DFT results

| compound | space group | functional | magnetization M [μB per atom] |
|---|---|---|---|
| monoclinic Rb2InPuCl6 | No. 14 | r2SCAN+U | 0.5 |
| hexagonal Rb2MnPo2S6 | No. 193 | r2SCAN+rVV10 | 0.5 |
| rhombohedral Zr3NbCo8 | No. 160 | r2SCAN | 0.8 |
| monoclinic ZnFe2F6 | No. 14 | r2SCAN+U | 0.0 |
| monoclinic KRu2O8 | No. 12 | r2SCAN | 0.1 |
| tetragonal SrLaNiO4 | No. 107 | r2SCAN+U | 0.1 |
| trigonal CaPaUS6 | No. 163 | r2SCAN+rVV10 | 0.1 |
| Mn2NiZn9 | P-1 | r2SCAN | 0.0 |
| monoclinic Ce2NpHfN6 | No. 14 | r2SCAN | 0.0 |
| Gd2CoSiI2 | P3m1 | r2SCAN+rVV10 | 2.3 |
| AuGeTeO6 | C2/c | r2SCAN | 0.0 |
| tetragonal Ca3Co(SeO3)4 | No. 88 | r2SCAN+U | 0.1 |
| C11H12CuMoN2O9P2 | P-1 | r2SCAN+rVV10 | 0.0 |
| orthorhombic Sr2Rh5Cu5 | No. 47 | r2SCAN | 0.0 |
| orthorhombic TiNb5Co6 | No. 71 | r2SCAN | 0.9 |
| tetragonal Rb2Pd4U6S17 | No. 128 | r2SCAN | 0.4 |
| tetragonal CrRh8 | No. 139 | r2SCAN | 0.0 |
| hexagonal Zr6MnS2 | No. 189 | r2SCAN | 0.0 |
| monoclinic YNiTe2 | No. 10 | r2SCAN+rVV10 | 0.0 |
| cubic AuTi2S4 | No. 227 | r2SCAN | 0.1 |
| triclinic Cu3MgV4O14 | No. 1 | r2SCAN+U | 0.0 |
| Sr2ZrRuO6 | Fm-3m | r2SCAN | 0.2 |
| orthorhombic ScVSi | No. 62 | r2SCAN | 0.0 |
| NaLaRu2O8 | P1 | r2SCAN | 0.0 |